When Tl substituting for Cd in a sheet of CdBr2 (1 in 12) is calculated with PBEsol, the net μ_spin per cell is 1 μ_B and the largest atomic spin magnetic moment is 0.276 μ_B.
When TaGe2 in P3212 is calculated with SOGGA, the density of states within about 0.4 eV of the Fermi energy is 0.320 states/eV per atom.